Calculated properties

IrCo2Ni, thin (100)-oriented layer, about 10 Å thick ({100} on the underlying tetragonal axes), with Rh for the outermost Co | RPBE | theoretical electronic band gap: 0.00 eV
PdNi3Si4 (space group Pm) | GGA-PBEsol | V/N: 12.5 Å3/atom
ordered Sn1.5Ge0.5SiN4 (space group Pm), Bi_Sn defect (site 3 of 3), 1 in 6 | LDA | theoretical largest gap near EF: 0.524 eV | theoretical ε(lowest unoccupied) − ε(highest occupied): 0.000 eV
TiNb3Al2C2 (space group P3m1), Ge_Al defect (next to 6 Al, 3 Nb and 3 Ti), 1 in 8 | GGA-PBE (remark: doubtful: it includes the strain energy of another functional's geometry) | substitution energy E_sub: -0.14 eV
pilsenite (Bi4Te3) (space group R-3m), (11-20) slab, 4.4 Å film | PBE+D3(BJ) | theoretical electronic band gap: 0.00 eV
Ca3BN3 (space group P4/mmm) | GGA-PBEsol | formation energy from the elements: -1.14 eV per atom
ordered Sr0.5Ca0.5 (space group Pm-3m) | r²SCAN | theoretical electronic band gap: 0.00 eV
α-AgGaO2 (space group R-3m), S substituting for O, 1 in 14 | PBEsol+D3(BJ) (remark: doubtful: it includes the strain energy of another functional's geometry) | substitution energy E_sub: 2.60 eV